DFT results

r²SCAN-L predicts that monoclinic Pd8CuAg5Hg2 (space group C2/m, #12) has a formation energy of -0.08 eV per atom.
r2SCAN predicts that ScGaO3 (space group P63cm) has a volume of 10.9 Å³ per atom.
r2SCAN gives hexagonal Cu7GaAl6O14 (space group P63/m, #176) a shear modulus of 85 GPa and a Young's modulus of 221 GPa.
r2SCAN predicts that hexagonal Ca3Pd15Bi2 (space group P-6m2, #187) has a formation energy of -0.43 eV per atom.
r²SCAN, against HSE06's band edges gives P on S's site in wurtzite ZnS (space group P63mc) a defect's donor level, below the conduction-band bottom of 3.23 eV, a defect's acceptor level, above the valence-band top of 0.95 eV, a defect's deepest level, from the nearer band edge of 0.95 eV, a peak energy of the acceptor's emission of 2.24 eV and a defect's classical barrier to capture of 5.02 eV.
r2SCAN predicts that monoclinic KBa3BiZn2Ge3O14 (space group P21, #4) has a density of 5.07 g/cm³ and an energy above competing phases of 51 meV/atom.
r²SCAN+rVV10 gives orthorhombic NbGaSi (space group Fdd2, #43) a density of 6.85 g/cm³, an energy above competing phases of 95 meV/atom, a cohesive energy of 5.28 eV/atom and a states at Fermi level of 0.30 per eV per atom.
r2SCAN predicts that trigonal BeMoO4 (space group P3121, #152) has a formation energy of -2.37 eV per atom.
r²SCAN, with faces that a learned potential relaxed and DFT didn't predicts that cubic Ta7Al (space group Im-3m, #229) has a formation energy of a 5 nm particle, from slabs that a learned potential relaxed and DFT didn't of 0.325 eV per atom.
r²SCAN+rVV10 gives the rhombohedral Pr3RhTe4 (11-20) surface (space group R3m, #160) a surface energy of 0.66 J/m².
r2SCAN predicts that CsBaAu3 (space group Cmcm) has a magnetic moment of 0.00 μB per atom.
BEEF-vdW gives tetragonal Ca5LaCu16Al7 (space group I4mm, #107) a magnetic moment of 0.00 μB per atom.
PBEsol predicts that cubic Ca2Pd6B (space group Fm-3m, #225) has a volume of 15.5 Å³ per atom.
r2SCAN gives the triclinic Ca12Hf5GeO24 (110) surface (space group P-1, #2) a surface energy of 0.97 J/m².
r2SCAN predicts that the orthorhombic TiNi2Hg (001) surface (space group Pmma, #51) (spin polarisation off) has a work function of 4.57 eV.
r²SCAN+rVV10 predicts that hexagonal KBa2PCl2 (space group P63mc, #186) has a density of 3.41 g/cm³, an energy above competing phases of 20 meV/atom and a cohesive energy of 4.00 eV/atom.
r2SCAN gives tetragonal Ta4Nb4NiBeSi2 (space group P4, #75) a density of 10.74 g/cm³, an energy above competing phases of 73 meV/atom, a cohesive energy of 6.69 eV/atom and a states at Fermi level of 0.78 per eV per atom.
r2SCAN gives the (01-13) surface of Co7Ge2 (space group P-3m1) a surface energy of 1.72 J/m².
r2SCAN predicts that hexagonal Tc3Pt (space group P63/mmc, #194) (slab: large) (remark: −0.83 eV on another face) has an adsorption energy of O by r2SCAN of -1.62 eV.
r²SCAN+rVV10 predicts that trigonal K5Pd7Sc5Te19 (space group P3m1, #156) has a shear modulus of 23 GPa and a Young's modulus of 60 GPa.
HSE06 predicts that hexagonal LuCuO2 (space group P63/mmc, #194) has a calculated least direct gap of 4.13 eV.
r2SCAN gives the monoclinic Tm3Sc2Ru2 (111) surface (space group C2/c, #15) a work function of 2.84 eV.
r²SCAN+U gives LiCaMnV2(PO4)3 (space group Cc) a shear modulus of 47 GPa and a Young's modulus of 124 GPa.
r2SCAN gives tetragonal ZrTiN2 (space group P4/mmm, #123) (remark: 100% if the elements aren't told apart) a share of the equilibrium shape on its main form of face of 68 %.